At the r2SCAN+U shifted to the HSE06 gap level, hexagonal barium ferrite (BaFe<sub>12</sub>O<sub>19</sub>) (P6<sub>3</sub>/mmc) shows an E<sub>onset</sub> (direct absorption, α = 1/μm) of 3.17 eV, a calculated excess of the optical onset over the energy gap of 0.49 eV, an E<sub>onset</sub> (direct absorption, α = 10/μm) of 3.39 eV, an α<sub>direct</sub> at λ = 589 nm of 0.00 per μm and a theoretical maximum power conversion efficiency of a 0.5 μm thick solar cell from direct absorption of 2.5 %.